DFT results

| Formula | Space group | Case | Method | Remark | Result |
|---|---|---|---|---|---|
| RbScCl3 | P63/mmc | - | r2SCAN+rVV10 | the magnetic order is undecided | magnetic moment per atom 0.04 μB/atom |
| Dy3CoO6 | Cmc21 | - | r²SCAN | - | E_f -3.23 eV per atom |
| Cd3BeSe4 | P-43m | (110) surface | HSE06, as a correction to r2SCAN+rVV10 | - | ionization energy (HSE06) 6.33 eV; electron affinity χ of the lowest-energy surface calculated with HSE06 4.11 eV |
| Ga15Mo8SbO48 | Fmm2 | - | r2SCANh | - | cell volume per atom 10.3 Å³/atom |